Calculations on a two-dimensional crystal of CrAsS4 (at the lattice parameters of CrPS4) with r²SCAN yield a maximum spin magnetic moment on a single atom of 2.907 Bohr magnetons.
Calculations on trigonal Fe2Co9Pd intermetallic (P3m1) (uniaxial strain ε = -1% along [0001]) with GGA-PBEsol yield a maximum spin magnetic moment on a single atom of 2.514 Bohr magnetons, a strain energy of 1.072 meV atom⁻¹ and a uniaxial stress (+ tensile, − compressive) of -3.452 GPa.
With MS-B86bl, we obtain for tetragonal manganese silicide (Mn3Si4) (I4/mmm) (antiferromagnetic order between adjacent (110) planes) (remark: doubtful) a maximum spin magnetic moment on a single atom of 0.021 Bohr magnetons.
With HSE, we obtain for trigonal thallium erbium vanadium oxide (Tl3ErV2O8) (P-3m1) a maximum spin magnetic moment on a single atom of 2.957 Bohr magnetons.
Calculations on Tl2LiTiCl6 (P-3m1) with r²SCAN yield a maximum spin magnetic moment on a single atom of 0.852 Bohr magnetons.
With r²SCAN, we obtain for Ba4TiRuO8 (Cmmm) (-0.5% uniaxial strain along [010]) a maximum spin magnetic moment on a single atom of 1.415 Bohr magnetons, a strain energy of 0.246 meV atom⁻¹ and a uniaxial stress (+ tensile, − compressive) of -0.807 GPa.
With N12, we obtain for hexagonal strontium iron oxide (SrFe2O6) (P63/mcm) (at the lattice parameters of SrRu2O6) a maximum spin magnetic moment on a single atom of 2.064 Bohr magnetons.
Calculations on CuZrF6 (I4/m) with r²SCAN yield a maximum spin magnetic moment on a single atom of 0.822 Bohr magnetons.
With PBEsol+SOC, we obtain for Cs2UI6 (P-3m1) a maximum spin magnetic moment on a single atom of 1.694 Bohr magnetons and a largest magnitude of the atomic orbital moment μL of 3.107 Bohr magnetons.
Calculations on ScMnAsO (P4/nmm) (spins parallel) with LDA yield a maximum spin magnetic moment on a single atom of 1.491 Bohr magnetons.
With r²SCAN, we obtain for tetragonal neptunium nickel silicide (NpNi2Si2) (I4/mmm) (+1.5% (110) biaxial strain) (remark: doubtful: the result may have an error that comes from the set-up or the analysis) a maximum spin magnetic moment on a single atom of 3.479 Bohr magnetons.
With HSE, we obtain for cubic rubidium manganese chloride (Rb2MnCl6) (Fm-3m) (parallel spin configuration) a maximum spin magnetic moment on a single atom of 3.234 Bohr magnetons.
Calculations on tetragonal barium lanthanum iron oxide (BaLaFe4O7) (I-4) with optB88-vdW yield a maximum spin magnetic moment on a single atom of 3.657 Bohr magnetons.
Calculations on VS2 (Pa-3) (spins tetrahedral) with GGA-PBEsol yield a maximum spin magnetic moment on a single atom of 2.157 Bohr magnetons and a relative energy (FM start = 0) of 62.96 meV per V atom.
Calculations on MgVF6 (Cm) with r²SCAN yield a maximum spin magnetic moment on a single atom of 0.858 Bohr magnetons and a configurational energy relative to the ordered C2/m structure containing 100% unlike pairs of 78.82 meV atom⁻¹.
With HSE, we obtain for orthorhombic MnPd5 intermetallic (Amm2) (uniaxial strain ε = +1.5% along [100]) (remark: doubtful: the result may have an error that comes from the set-up or the analysis) a maximum spin magnetic moment on a single atom of 4.481 Bohr magnetons.
With BLYP, we obtain for trigonal barium strontium cobalt oxide (BaSrCo4O8) (P-3) (uniaxial strain ε = -1.5% along [0001]) a maximum spin magnetic moment on a single atom of 2.141 Bohr magnetons.
With SCAN+rVV10, we obtain for KMnCl3 (Pm-3m) a maximum spin magnetic moment on a single atom of 4.469 Bohr magnetons. As measured, KMnCl3 (β, Pnma) has an ordered moment of 3.78 μB (for Mn, spiral magnetic structure).
With WC, we obtain for monoclinic Mn2Ag2AsS6 (C2/c) (remark: doubtful: the cells may differ in a second way, such as a distortion that only some of them made, so their differences needn't come from the stated change) a maximum spin magnetic moment on a single atom of 2.373 Bohr magnetons.
With HSE, we obtain for BaPbMnO4 (I4mm) a maximum spin magnetic moment on a single atom of 2.888 Bohr magnetons.
Calculations on cubic CrAl intermetallic (Fd-3m) ((110) biaxial strain, ε∥ = +3%, ε⊥ = 0) with rMS-RPBEl yield a maximum spin magnetic moment on a single atom of 2.913 Bohr magnetons, a strain energy of 17.97 meV atom⁻¹ and a mean in-plane stress σ∥ (positive = tensile) of 6.466 GPa.
Calculations on monoclinic hafnium vanadium selenide (HfV2Se6) (C2/m) with HSE yield a maximum spin magnetic moment on a single atom of 1.642 Bohr magnetons.
Calculations on trigonal strontium cobalt palladium oxide (SrCoPdO6) (P-31c) with HSE yield a maximum spin magnetic moment on a single atom of 1.156 Bohr magnetons.
Calculations on rhombohedral CrSiS3 (R-3) with mBJ (remark: not the ground state) yield a maximum spin magnetic moment on a single atom of 2.798 Bohr magnetons.